Calculated properties

* CaHfSiO5 (C2/c): DFT-HSE06 computed widest gap near the Fermi level 6.677 eV, computed gap between filled and empty levels 6.677 eV
* AlB4N5 (I-4), Hg atom occupying an Al lattice site, 1 of 4 replaced: DSH computed widest gap near the Fermi level 4.406 eV, computed gap between filled and empty levels 0.000 eV, net spin moment of the cell 1 μB, largest spin moment on one atom 0.147 μB
* In2Ga2Al3As7 (Cm), P atom occupying an As lattice site (site 3 of 4), 1 of 14 replaced: CAM-B3LYP computed widest gap near the Fermi level 4.183 eV, computed gap between filled and empty levels 4.183 eV
* KBe4As3 (P4/mmm), neutral Be vacancy, periodic cell with 32 atoms: r2SCAN-L (remark: doubtful) computed widest gap near the Fermi level 0.630 eV